Q: What does HSE06+D3 give for a sheet of HfSnS4 in C2/c (1 layer)?
A: The ionization energy is 7.4 eV.

Task: estimate the r2SCAN result for the (110) surface of Li₂CaI₄ (lithium calcium iodide) in C2/m, No. 12 (thickness t = 13.0 Å).
Answer: ionization energy 6.8 eV

Q: What does HISS+SOC give for the (110) surface of KTlSe₃ (potassium thallium selenide) in Cmc2₁, No. 36 (thickness t = 12.0 Å)?
A: The ionization energy is 5.3 eV.

Q: What does PBEsol give for the Cl6 Ge1 Rb1 V1(112̄0) surface in P312, No. 149 (thickness t = 6.5 Å)?
A: The ionization energy is 5.2 eV.

Task: estimate the PBEsol result for the (11-20) surface of CdSnO3 in R3c (11.1 Å film).
Answer: ionization energy 6.6 eV

Task: estimate the PBEsol result for a 2D sheet of ordered In₀.₅Ga₀.₅S₀.₇₅Se₀.₂₅ (remark: doubtful).
Answer: ionization energy 6.3 eV

Q: What does SOGGA give for the In1 N1 O1 Zn1(100) surface in Pca2₁, No. 29 (thickness t = 5.9 Å)?
A: The ionization energy is 5.0 eV.

Q: What does HISS+SOC give for the (100) surface of CsNaHgTe₂ (cesium sodium mercury telluride) in I4̄m2, No. 119 (thickness t = 9.5 Å)?
A: The ionization energy is 4.7 eV.

Task: estimate the r²SCAN+D4 result for a 2D sheet of uranyl metaborate (UB₂O₆) in C2, No. 5 (layer count 2).
Answer: ionization energy 8.3 eV

Q: What does LDA give for the As1 F6 In1(112̄0) surface in R3̄, No. 148 (thickness t = 15.2 Å)?
A: The ionization energy is 8.1 eV.

Q: What does HISS give for a 2D sheet of Ga5 In1 Se3 Te3 in Cm, No. 8 (layer count 2) (remark: doubtful)?
A: The ionization energy is 5.8 eV.

Q: What does LDA give for the Cd1 Ge1 S4 Tl2(100) surface in I4̄2m, No. 121 (thickness t = 11.5 Å)?
A: The ionization energy is 6.1 eV.

Task: estimate the HISS result for the (010) surface of Ga₂V₂O₇ (gallium vanadium oxide) in C2/m, No. 12 (thickness t = 4.3 Å) (remark: doubtful).
Answer: ionization energy 7.0 eV

Task: estimate the r²SCAN+D3(BJ) result for the (001) surface of CsTl₂NbTe₄ (cesium thallium niobium telluride) in I4̄2m, No. 121 (thickness t = 4.5 Å).
Answer: ionization energy 5.5 eV

Task: estimate the TASK result for Hf_Zr in a sheet of I2 Se2 Zr1 (16.7% Hf doping).
Answer: ionization energy 6.1 eV

Q: What does r2SCAN give for the (10-10) surface of SnSiGe2 in P-3m1 (3.6 Å film, hydrogen-capped)?
A: The ionization energy is 4.9 eV.

Task: estimate the r²SCAN+D3(BJ) result for a sheet of As4S3Te3 in Cm (1 layer) (remark: doubtful).
Answer: ionization energy 6.2 eV

Task: estimate the PBEsol result for a (001) film of CaMgS2 (about 8 Å thick (on the ordered crystal's own axes), with Mn for the outermost Mg).
Answer: ionization energy 4.3 eV

Q: What does PBEsol give for the (110) surface of CdSiN2 in I-42d (6.7 Å film)?
A: The ionization energy is 5.6 eV.

Q: What does SCAN+rVV10 give for the (111) surface of Rb2PdI6 in Fm-3m (6.4 Å film)?
A: The ionization energy is 5.8 eV.

Task: estimate the HSE06 result for the (10-10) surface of Al2O3 in P63/mmc (7.8 Å film).
Answer: ionization energy 7.3 eV

Task: estimate the rVV10 result for a sheet of Hf3S2Se3Te in Cm (2 layers) (remark: doubtful).
Answer: ionization energy 5.2 eV

Task: estimate the HISS result for the (112̄0) surface of SrPdAs (strontium palladium arsenide) in P6₃/mmc, No. 194 (thickness t = 4.2 Å).
Answer: ionization energy 4.4 eV

Q: What does MS1 give for the (001) surface of scheelite LuNbO4 in I41/a (5.4 Å film)?
A: The ionization energy is 7.5 eV.